First-principles data

crystal & space group & system & theory & remark & γ$_{surf}$ [J m⁻²] \\
\hline
ordered GaAs$_{0.5}$Sb$_{0.5}$(001) slab & P2$_1$ & film thickness 10.9 Å & PET-OMAD-S (machine-learned potential) & doubtful & 0.41 \\
Cu$_4$Ag$_5$(010) slab & Fmm2 & film thickness 17.6 Å & SCAN+rVV10 & doubtful: it includes the strain energy of another functional's geometry & 1.33 \\
Zn$_4$AgNi(100) slab & C2/m & film thickness 8.6 Å & DFT-r2SCAN & - & 1.01 \\
InAg$_8$Au$_2$(001) slab & C2/m & film thickness 18.7 Å & PET-OMat-S (machine-learned potential) & - & 0.95 \\
PdRh$_5$Y$_6$(010) slab & Cmmm & film thickness 21.5 Å & DFT-r2SCAN & - & 1.35 \\
ThCl$_4$(100) slab & I4$_1$/a & film thickness 12.9 Å & PET-OMat-S (machine-learned potential) & - & 0.07 \\
InPt$_5$(100) slab & C2/m & film thickness 9.2 Å & DFT-HSE06 & doubtful: it includes the strain energy of another functional's geometry & 1.46 \\
In$_5$AgMg$_4$(110) slab & P4/mmm & film thickness 9.1 Å & DFT (LDA) & doubtful: it includes the strain energy of another functional's geometry & 0.82 \\
TiZr$_2$N(11$\bar{2}$0) slab & P6$_3$/mmc & film thickness 4.8 Å & PET-OMat-S (machine-learned potential) & - & 1.75 \\
SnAg$_2$Y$_2$(100) slab & P4/mbm & film thickness 11.4 Å & PET-OMat-S (machine-learned potential) & - & 0.83 \\
NiSrSi$_3$(100) slab & I4mm & film thickness 10.4 Å & MACE-MPA-0 (machine-learned potential) & - & 0.93 \\
Au$_3$Sb$_2$(010) slab & Ibam & film thickness 5.7 Å & DFT (LDA) & doubtful: it includes the strain energy of another functional's geometry & 0.90 \\